DFT results

## Ni8Te(001) surface (space group I4/mmm, tetragonal), 3.6 Å slab
SevenNet-0 (machine-learned potential) results
surface energy: 1.68 J/m²

## TiNi2Si2 (space group P4/nmm), (100) surface, 3.6 Å film
DFT-PBEsol results
surface energy: 2.02 J/m²

## Pd2Ge3(001) surface (space group Pnma, orthorhombic), 9.5 Å slab
hybrid DFT (HSE06) results
remark: doubtful: it includes the strain energy of another functional's geometry
surface energy: 1.12 J/m²

## Mg5Zn4(100) surface (space group I4/mmm, tetragonal), 8.7 Å slab
DFT (r2SCAN) results
surface energy: 0.79 J/m²

## Y2Sc3GaN6(100) surface (space group C2/m, monoclinic), 6.9 Å slab
vdW-DF-cx results
remark: doubtful: it includes the strain energy of another functional's geometry
surface energy: 1.21 J/m²

## V2MoB4 (space group Immm), (100) surface, 7.5 Å film
PET-OMat-S (machine-learned potential) results
surface energy: 3.34 J/m²

## V3Zn3Al(0001) surface (space group P63/m, hexagonal), 10.9 Å slab
PET-OMAD-S (machine-learned potential) results
surface energy: 1.77 J/m²

## Sc6AsS5 (space group C2/m), (010) surface, 16.5 Å film
hybrid DFT (HSE06) results
remark: doubtful: it includes the strain energy of another functional's geometry
surface energy: 1.01 J/m²

## Ga3B2NP4(11-20) surface (space group R3m, rhombohedral), 5.2 Å slab
hybrid DFT (HSE06) results
remark: doubtful: it includes the strain energy of another functional's geometry
surface energy: 0.92 J/m²

## rutile CrO2(100) surface, 6.6 Å slab
DFT (r2SCAN) results
surface energy: 1.36 J/m²

## MgZn2Se3(100) surface (space group I-4m2, tetragonal), 4.0 Å slab
PBEsol+D3 results
remark: doubtful: it includes the strain energy of another functional's geometry
surface energy: 0.58 J/m²

## Ba5Mg (space group P4/mmm), (110) surface, 6.1 Å film
hybrid DFT (HSE06) results
remark: doubtful: it includes the strain energy of another functional's geometry
surface energy: 0.29 J/m²

## hexagonal C40 TiSi2(11-20) surface, 8.6 Å slab
hybrid DFT (HSE06) results
remark: doubtful: it includes the strain energy of another functional's geometry
surface energy: 1.99 J/m²

## Sc3Cu2(110) surface (space group P4/mmm, tetragonal), 9.1 Å slab
DFT-PBEsol results
surface energy: 1.34 J/m²

## TlHgCl3(100) surface (space group Pnma, orthorhombic), 9.1 Å slab
MS1 results
remark: doubtful: it includes the strain energy of another functional's geometry
surface energy: 0.11 J/m²

## TaMo2(110) surface (space group P4/mmm, tetragonal), 4.5 Å slab
LDA (VWN) results
remark: doubtful: it includes the strain energy of another functional's geometry
surface energy: 3.15 J/m²

## Pt2NiAl4(10-10) surface (space group R-3m, rhombohedral), 4.8 Å slab
DFT-PBEsol results
surface energy: 1.78 J/m²

## TiTaMo3(010) surface (space group Fmm2, orthorhombic), 6.8 Å slab
EAM (force field) results
surface energy: 1.99 J/m²

## La3Al3Si(010) surface (space group Imm2, orthorhombic), 6.6 Å slab
DFT-PBEsol results
surface energy: 1.20 J/m²

## Au4Cu5Zn(010) surface (space group C2/m, monoclinic), 5.8 Å slab
BLYP results
remark: doubtful: it includes the strain energy of another functional's geometry
surface energy: 0.88 J/m²

## Mg3Ir2RhGa3 (space group P-62m), (10-10) surface, 6.3 Å film
DFT (r2SCAN) results
surface energy: 1.67 J/m²

## Zr2AuGe2(100) surface (space group P4/mbm, tetragonal), 10.2 Å slab
rev-vdW-DF2 results
remark: doubtful: it includes the strain energy of another functional's geometry
surface energy: 1.73 J/m²

## Tl2ReCl2Br4(110) surface (space group C2/m, monoclinic), 23.0 Å slab
PET-OMat-S (machine-learned potential) results
remark: not the ground state
surface energy: 0.02 J/m²

## V2RhPd2(101) surface (space group I4/mmm, tetragonal), 8.0 Å slab
DFT (r2SCAN) results
remark: doubtful
surface energy: 2.30 J/m²